Calculated properties

ordered Cd₀.₈Zn₀.₂S₀.₂Te₀.₈ [No. 160], (112̄0) slab, 8.9 Å slab; Stillinger-Weber (force field); surface energy: 0.62 J/m²
CrAl₂ [No. 63]; r²SCAN+rVV10; density of states within about 0.4 eV of the Fermi level: 0.315 states/eV per atom; largest spin moment on one atom: 2.381 μB
Sc6Sn2Si [P-62m], (10-10) surface, 13.3 Å film; LDA; density of states within about 0.2 eV of the Fermi level: 1.641 states/eV per atom
ordered Mg₀.₅Zn₀.₅O [No. 59], (100) slab, 7.5 Å slab; rigid-ion Morse (force field); surface energy: 1.98 J/m²
Sc₄Ru₃Pd [No. 123], neutral vacant Ru site (site 1 of 3), supercell size: 32 atoms; r²SCAN+SOC; density of states within about 0.4 eV of the Fermi level: 0.548 states/eV per atom
CoIn₆ [No. 123]; r²SCAN+rVV10; density of states within about 0.4 eV of the Fermi level: 0.572 states/eV per atom
Fe₄Al₃Si [No. 123]; PBEsol; elastic constant C13: 145.7 GPa; elastic constant C33: 314.4 GPa; elastic constant C44: 155.2 GPa; largest spin moment on one atom: 0.708 μB; Poisson's ratio (Hill average): 0.252; longitudinal speed of sound in a polycrystal: 7.725 km/s
AgSnF₆ [No. 2], neutral vacant F site (site 3 of 3), supercell size: 32 atoms; PBEsol; density of states within about 0.4 eV of the Fermi level: 0.433 states/eV per atom
TiCoAgAl [No. 99]; PET-OMat-S (machine-learned potential) (remark: without LO-TO splitting); highest zone-center phonon frequency: 311 cm⁻¹
ErTlSe2 [R-3m], (11-20) surface, 4.1 Å film; HSE06; electron affinity: 2.93 eV
Y₆Al₂O [No. 225], (111) slab, 21.8 Å slab; PBEsol; surface energy: 1.22 J/m²
BiSbSe₃ [No. 31], two-dimensional crystal, layer count 1; PET-OMat-S+D3(BJ) (machine-learned potential); formation energy: -0.19 eV per atom